{"formula": "the reaction Ru(CH2C(CH)CH2)* → Ru* + CH2C(CH)CH2* on Ru/Si-terminated CsCl-type RuSi(110)", "xc": "harmonic transition-state theory on RPBE//rev-vdW-DF2", "log10 of the forward rate constant in s⁻¹ (200 °C)": -5.9, "log10 of the forward rate constant in s⁻¹ (300 °C)": -2.6, "log10 of the forward rate constant in s⁻¹ (400 °C)": -0.3, "log10 of the backward rate constant in s⁻¹ (300 °C, per site at unit coverages)": 8.3}
{"formula": "free pair of neutral boron and zirconium atoms", "case": "lowest electronic state found, relative to the separate atoms", "xc": "scalar-relativistic MP2", "remark": "not checked against measurements", "interaction energy (0.125 Å apart) [eV]": 9354.6, "interaction energy (0.15 Å apart) [eV]": 6751.9, "interaction energy (0.2 Å apart) [eV]": 3929.3, "interaction energy (0.25 Å apart) [eV]": 2550.8, "interaction energy (0.3 Å apart) [eV]": 1737.9, "interaction energy (0.35 Å apart) [eV]": 1201.3}
{"formula": "α-cristobalite SiO2(101) with 4.9 single silanols per nm²", "case": "reaction O-Zr(NEtMe)3* + NH3 → O-Zr(NH2)(NEtMe)2* + HNEtMe (co-reactant's ligand exchange; following O-H* + Zr(NEtMe)4 → O-Zr(NEtMe)3* + HNEtMe; the grafted Zr is bonded to one O and one OH of the surface), 1.63 nm² cell", "xc": "transition-state theory on RPBE//r2SCAN+rVV10", "remark": "r2SCAN+rVV10 missed its lab check on barriers; a lower path may exist; the products lie above the transition state", "log10 of the rate constant of crossing the barrier in s⁻¹ (from the adsorbed state, 300 °C)": 9.0}
{"formula": "the gas-phase silylation MoO2Cl2 + SiH2Cl2 → MoO2(SiHCl2)Cl + HCl", "xc": "transition-state theory with Eckart tunneling on r2SCAN-D4//ωB97X-D3(BJ)", "remark": "not checked against measurements", "log10 of the rate constant in cm³ molecule⁻¹ s⁻¹ (100 °C, high-pressure limit)": -36.7, "log10 of the rate constant in cm³ molecule⁻¹ s⁻¹ (200 °C, high-pressure limit)": -32.0, "log10 of the rate constant in cm³ molecule⁻¹ s⁻¹ (300 °C, high-pressure limit)": -28.9, "log10 of the rate constant in cm³ molecule⁻¹ s⁻¹ (400 °C, high-pressure limit)": -26.7}